DFT results

1. Sr9Cu2Zn4O14 (C2/m), antisite Sr on the Zn sublattice, crystallographic site 4i, (x, y, z) = (0.4, 0, 0.46): r2SCAN with HSE06 band edges N_unpaired (q = +1) 1, N_unpaired (q = 0) 0.00